S substituting for Cu at the (112)[1-10] symmetric tilt grain boundary in θ-CuAl₂, solute concentration per unit boundary area: 1.21 nm⁻² / RPBE (remark: not checked against measurements; may include another fault beside the boundary; a lower structure may exist) / segregation energy from the same sort of site in bulk CuAl2 (negative if bound) (most stable site): -0.90 eV